According to transition-state theory on r²SCAN+rVV10, the reaction [C6H5N]H* + Hf(NEtMe)4 → [C6H5N]Hf(NEtMe)3* + HNEtMe (Hf(NEtMe)4 = tetrakis(ethylmethylamido)hafnium) at a full inhibitor layer of aniline (bound by aniline + OH* → C6H6N* + H2O; 4.2 per nm²) on amorphous HfO2 film surface with an areal OH density of 6.7/nm² (in-plane cell area 1.19 nm², pressure of the gas 10 Pa) (remark: not checked against measurements; a higher saddle may lie on the way; an unconfirmed saddle; crowded by its periodic images; one patch of a glass that a learned potential made; with estimated vibrations) has a log10(r_net / s⁻¹) per site at 150 °C, competing reactions neglected of -25.5, a log10(r_net / s⁻¹) per site at 250 °C, competing reactions neglected of -22.0 and a log10(r_net / s⁻¹) per site at 350 °C, competing reactions neglected of -19.5. At the r²SCAN level, a Zn atom (bonded to 4 O; 2.66 Å from the defect) at an O vacancy holding one H (charge -1; as H on metal; the missing O was bonded to 2 In and 1 Ga; nearest metals Ga at 1.7 Å, In at 2.1 Å, Zn at 2.7 Å, In at 3.4 Å and Zn at 3.5 Å) in amorphous multicomponent oxide with In, Ga and Zn cations in a mole ratio of 4:2:3 (remark: not checked against measurements; a learned potential made the glass; it may ionize in a larger cell; metals trap two of the electrons, and in HSE06 such forms are almost never as stable as charge +1; includes a lasting rearrangement of the glass; without the cell's charged background, about 0.2 eV higher per unit of positive charge; with the core hole its sign may differ) shows a Zn 1s XPS binding energy shift (initial-state approximation) referenced to the mean of all Zn sites in the defect-free film of -0.52 eV and an initial-state ΔBE(Zn 1s) vs. the same atom without the defect of -0.23 eV. At the ωB97X-D3(BJ) level, the reactant complex for gas-phase abstraction from AlCl3 by SiH3 to give AlCl2 and SiH3Cl (S = 1/2) shows a r(Al–Cl) of the scissile bond of 2.09 Å, an Al-Cl Mayer bond order (bond broken by the reaction) of 1.18, a Si-Cl internuclear distance for the bond formed in going from reactants to products of 3.59 Å and a Mayer bond order of the Si–Cl bond formed in the reaction of 0.04. At the r²SCAN level, a substitutional nitrogen impurity (N_O) in amorphous In-Ga-Zn-O of composition In:Ga:Zn = 1:4:1 (on a host O site, original nearest neighbours Ga (1.82 Å), Ga (1.83 Å) and Zn (2.02 Å)) (remark: a learned potential made the glass; not checked against measurements, and a related check on crystals missed; a single hole may be bound too weakly; one site in one model; includes a lasting rearrangement of the glass) shows a (1+/0) thermodynamic transition level below the conduction band edge of 1.23 eV and a (1+/0) thermodynamic transition level above the valence band edge of 0.56 eV. According to LAK on r²SCAN geometries, an O atom (of a hydroxyl; neighbours Zn at 2.01 Å (which has 4 O), In at 2.13 Å (6 O), In at 2.63 Å (5 O); H at 0.973 Å; 0.97 Å from the defect) at interstitial H (charge -1; as a hydroxyl; nearest metals In at 2.5 Å, Zn at 2.7 Å, In at 2.7 Å, In at 2.8 Å and In at 3.1 Å) in amorphous multicomponent oxide with In, Ga and Zn cations in a mole ratio of 3:1:1 (remark: such values missed their lab check; a learned potential made the glass; it may ionize in a larger cell; metals trap two of the electrons, and in HSE06 such forms are almost never as stable as charge +1; includes a lasting rearrangement of the glass) has a ¹⁷O QCC (C_Q) of -6.96 MHz and an EFG asymmetry parameter η of 0.68. At the RPBE//rev-vdW-DF2 level, ring opening of adsorbed cyclo[C(CC)CHCH(O)CHCH] to CHCHCH(O)CHCCC* on Ru(10-11) (remark: not checked against measurements) shows a reaction energy with each species adsorbed separately of 0.43 eV. At the PBEsol + defect scattering theory level, Au on Nb's site in Nb (Im-3m) shows a dilute-limit defect resistivity per at.% of 3.18 μΩ cm per at.%. At the HSE level, the point defect Ta_Al in YAl3N4 (Cm, No. 8) (alloy with ordered site occupancy, 2a crystallographic site with 4 adjacent nitrogen atoms, 1.95 Å away on average) shows a zero-phonon line for hole capture in charge state +1 of 2.90 eV, a reorganization energy for hole capture by the q = +1 defect of 0.88 eV, an avg. phonon energy (h⁺ capture at q = +1) of 71 meV, a lower bound on the electron–phonon coupling strength (Huang–Rhys S) for hole capture at defect charge +1 of 12.4, a classical barrier for nonradiative hole capture in charge state +1 of 1.17 eV and a peak photon energy emitted if hole capture by the +1 charge state is radiative of 2.03 eV. At the scalar-relativistic r²SCAN level, the isolated neutral Cr–Bi diatomic system (lowest-energy state found, with respect to the isolated atoms) (remark: not checked against measurements) shows an interatomic potential energy U(r) at r = 0.7 Å of 800.8 eV, an interatomic potential energy U(r) at r = 0.8 Å of 481.6 eV, an interatomic potential energy U(r) at r = 0.9 Å of 305.0 eV and an interatomic potential energy U(r) at r = 1 Å of 200.3 eV. At the harmonic transition-state theory on r²SCAN+rVV10//rev-vdW-DF2 level, the reaction RhH(PF3)2* → Rh(PF3)2* + H* on Rh(111) (remark: the same calculation in rev-vdW-DF2 missed its lab check on barriers; a bond is so stretched that an adsorbate may be little more than its pieces; a ligand is bound by another atom than usual; the slab's lower magnetic state isn't used) shows a log10 of the forward rate constant in s⁻¹ at 200 °C of 10.6, a log10 of the forward rate constant in s⁻¹ at 300 °C of 11.1 and a log10 of the forward rate constant in s⁻¹ at 400 °C of 11.4. According to HISS, a regular Si-Si bond with added N near the interface of nitrided SiO2 on Si(001) (located in Si, interface 1 at a distance of 1.2 Å) (remark: one site in one model; not checked against measurements) has an energy released on binding a free N atom, with the defect in charge state 0 both before and after of 4.65 eV, an E_bind (isolated N atom reference, EF = E_VBM(Si), > 0 if bound) of 4.65 eV, a BE relative to gas-phase atomic N (EF = (EC + EV)/2 of Si, positive = favorable binding) of 4.95 eV and a N binding energy with respect to the isolated atom, Fermi energy at the conduction-band edge of Si (positive if binding is favourable) of 5.66 eV. According to rev-vdW-DF2//r²SCAN+rVV10, the reaction HBr(g) → Br(surface) + 1/2 H2(g) on initially unpassivated NiAl(110) with bromine adsorbed to an areal density of 4.3 atoms/nm² (0.92 nm² surface cell) (remark: r2SCAN+rVV10 missed its lab check) has a mean energy change of the reaction on going from zero to this coverage of -1.26 eV. According to HSE06 on r²SCAN+rVV10 geometries, an α-PbO2-type TiO2 supercell of 16 formula units with 1 Ti replaced by Al and another 1 by P (lowest-energy config. found, stress σ = 0) (remark: the same calculation in r2SCAN+rVV10 missed its lab check; the rutile cell can't hold a distortion that may lower it; these methods wrongly put other TiO2 phases below rutile; the α-PbO2-type cell's phonons weren't tested) has a relative phase energy E − E(rutile) of 31.3 meV per formula unit. At the optB88-vdW//r²SCAN+rVV10 level, the reaction O-H* + SiH3Me → O-SiH2Me* + H2 (SiH3Me = methylsilane) on methylated amorphous SiO2 as a model for SiOCH, with 2.8 Si–CH3 nm⁻² and 1.4 OH nm⁻² (1.45 nm² supercell) (remark: not checked against measurements; one patch of a glass that a learned potential made; the slab may have a lower form) shows an adsorbed-product state energy with respect to the isolated reactants of -1.34 eV, a net reaction energy with reactants and products at infinite separation of -1.27 eV and a ΔE_des (gaseous product) of 0.07 eV. At the r²SCAN level, an O atom (bonded to 2 In and 2 Ga at 1.90 to 2.39 Å) in amorphous In-Ga mixed oxide with a molar In-to-Ga ratio of 1:1 (quenched, defect-free, sample ID 2) (remark: such values missed their lab check; a learned potential made the glass) shows a ¹⁷O QCC (C_Q) of 3.45 MHz and an EFG asymmetry parameter η of 0.25. According to LAK ΔSCF on r²SCAN geometries, an In atom (neighbours O at 2.07, 2.19, 2.25, 2.26 and 2.59 Å; H at 1.84 Å; nearest metal In at 3.23 Å; 1.84 Å from the defect) at an O vacancy holding two H (charge 0; as two H on metals; the missing O was bonded to 4 In; nearest metals In at 2.0 Å, In at 2.1 Å, In at 2.9 Å, In at 3.2 Å and In at 3.6 Å) in non-crystalline In2O3 (remark: not checked against measurements; a learned potential made the glass; the structure isn't a minimum in HSE06) has an In 3d chemical shift in binding energy, referenced to the average of all In sites in the defect-free film of 0.37 eV.